Compound; Theory; Remark; Result
SiBrCH3(a) → CH3(a) + SiBr(a) on the Si-terminated (111) surface of TiSi2 with the C54 structure; harmonic transition-state theory on RPBE//rev-vdW-DF2; a lower minimum than the products' lies just after the saddle; log10 of the reverse rate coefficient in s⁻¹ per surface site at 300 °C, for unit coverages of the reacting species 5.5
surface reaction Ta(NH2)Br4(ads) → Ta(HBr)(NH)Br3(ads) on N-terminated ε-TaN(10-11); harmonic transition-state theory on rev-vdW-DF2; "this method missed its lab check on barriers; only an estimate, as no saddle converged; a reactant or product has no intact minimum"; log₁₀ of the backward rate constant kb (s⁻¹) at 300 °C 8.9